Calculated properties

formula; space group; case; functional; result
CoSnTe; P21/c; -; sX-LDA; calculated band gap 0.00 eV
Mn₂Ge; P6₃/mmc; +0.75% biaxial strain in the (0001) plane; GGA-PBEsol; "density of states N(E) averaged over approximately EF ± 0.2 eV 0.948 states/eV per atom; degree of spin polarisation around EF -18.12 %; maximum spin magnetic moment on a single atom 2.252 μB; E_MCA (positive: easy axis, negative: easy plane) 0.168 meV per atom; MCA energy density (+ easy axis, − easy plane) 2.181 MJ/m³; orbital magnetic moment of the most magnetic element 0.030 μB"
Al₄CoIr₅; P4/mmm; -1% biaxial strain in the (001) plane; GGA-PBEsol; "density of states N(E) averaged over approximately EF ± 0.2 eV 0.499 states/eV per atom; degree of spin polarisation around EF -55.69 %; maximum spin magnetic moment on a single atom 1.983 μB; E_MCA (positive: easy axis, negative: easy plane) 0.185 meV per atom; MCA energy density (+ easy axis, − easy plane) 2.261 MJ/m³; orbital magnetic moment of the most magnetic element 0.025 μB"
AgSe; I4/m; -; r²SCAN; cell volume per atom 24.8 Å^3/atom